First-principles data

1. Hf substituting for Ga, with H added, near the a-HfO₂/a-InGa₃Zn₂O₈ interface, 2.8 Å into the a-InGa₃Zn₂O₈ from interface 1: r²SCAN (remark: one site in one model; shallow levels aren't counted; includes a wider rearrangement of the stack) stable charge across the gap of amorphous InGa3Zn2O8 2 e
2. V_O defect in the interface region of a-Al₂O₃ on a-InGa₃Zn₂O₈, 3.1 Å from interface 2 in a-Al₂O₃, coordinated by 3 Al: HSE06 (remark: one site in one model; shallow levels aren't counted; a lower structure may be missing) stable charge across the gap of amorphous InGa3Zn2O8 2 e